Simulation summary

## clean Si(111)-(2×2) adatom–rest-atom surface, Si atom (in ClH2Si; bonded to 2 H and Cl, and to Si of the surface) of reacted SiH2Cl2 (split into ClH2Si (on Si) and Cl (on Si)), adsorbate coverage of 0.65 per nm²
r²SCAN+rVV10 results
remark: the real surface's full reconstruction is left out; other products may be lower
d(Si–H): 1.48 Å
d(Si–Cl): 2.07 Å
Si–Si bond distance to the substrate surface: 2.35 Å
Δz above the uppermost heavy atom of the adsorbate-free surface: 1.2 Å

## Ge(100)-(2×1), with one OH and one H on each dimer, and every OH on the same side of the row, Si atom (in Cl2HSi; bonded to H and 2 Cl, and to O of the surface) of reacted SiH2Cl2 (split into Cl2H2OSi (with OH from the slab, with no bond to the surface) and H (on Ge)), coverage 0.78 per nm²
r²SCAN+rVV10 results
remark: other products may be lower
d(Si–H): 1.47 Å
d(Si–Cl): 2.05 Å
Si–O(surf) bond length: 1.61 Å
Δz above the uppermost heavy atom of the adsorbate-free surface: 1.7 Å